First-principles data

formula; space group; system; theory; ionization potential [eV]; observed
rubidium difluorophosphate; Pnma; (210) surface; DFT-r2SCAN; 7.33; -
FeCrTeO6; P42nm; (110) surface; DFT-r2SCAN; 6.80; -
Ag₈SiS₆; Pna2₁; (100) surface; DFT-r2SCAN; 5.50; -
orthorhombic barium disilicide; Pnma; (001) surface; DFT-r2SCAN; 3.27; -
Mg₄Te₃Se; P-4m2; (114) surface; r²SCAN+rVV10; 6.14; -
cobalt(III) oxide; Pbcn; (100) surface, spin polarisation off; DFT-r2SCAN; 5.34; -
ZnGaSbTe; R3m; (11-20) surface; r²SCAN+rVV10; 5.02; -
nickel sulfate; Cmcm; (112) surface; r²SCAN+U; 7.90; -
CuGa3P2Se2; P-4m2; (001) surface; DFT-r2SCAN; 5.91; -
Mg₂Zn₃Se₅; C2; (30-2) surface; DFT-r2SCAN; 6.16; -
triclinic bismuth nickelate; -; (112) surface; r²SCAN+U; 6.25; -
Ca₂VN₃; C2/c; (010) surface; DFT-r2SCAN; 2.73; -
antimony selenoiodide; Pnma; (101) surface; r²SCAN+rVV10; 6.00; -
Ag2CuTaTe4; P-42m; (100) surface; r²SCAN+rVV10; 4.45; -
LaYO2(O2); P21/m; (100) surface; DFT-r2SCAN; 5.59; -
SrYScTe4; Pnma; (100) surface; DFT-r2SCAN; 4.82; -
BaAgAs; P63/mmc; (10-12) surface; DFT-r2SCAN; 3.18; -
YNb₃O₉; P2₁/m; (10-2) surface; DFT-r2SCAN; 7.11; -
Hf₃O₃N₂; Cmcm; (110) surface; DFT-r2SCAN; 5.57; -
Y₂ZrO₅; P2₁/c; (21-1) surface; DFT-r2SCAN; 6.25; -
malayaite (CaSnSiO₅); -; (100) surface; DFT-r2SCAN; 6.67; -
tin monoxide; Cmcm; (010) surface; r²SCAN+rVV10; 5.20; SnO (P4/nmm): ionisation energy = 4.65 eV (film, p-type, measured in air, photoelectron spectroscopy in air)
SnGeO₄; I-4; (100) surface; r²SCAN+rVV10; 8.51; -
Rb₂BaO₂; P2₁/c; (11-1) surface; DFT-r2SCAN; 2.21; -
ScSb₃S₆; R-3; (11-20) surface; r²SCAN+rVV10; 5.90; -
Ga₂PbTe; I-42d; (110) surface; r²SCAN+rVV10; 4.31; -
CdZn2O3; Cmc21; (010) surface; DFT-r2SCAN; 5.77; -
NaZn2GaTe4; I-42m; (102) surface; DFT-r2SCAN; 5.42; -
inverse spinel Zn2SnO4; Imma; (101) surface; DFT-r2SCAN; 5.13; Zn2SnO4 (Fd-3m): ionisation energy = 7.94 eV
Ba₂TiSnO₆; Fm-3m; (211) surface; DFT-r2SCAN; 6.03; -
Ag₂AsSe₃; P-1; (010) surface; DFT-r2SCAN; 5.35; -
LiCdGaS₃; Cm; (010) surface; DFT-r2SCAN; 6.51; -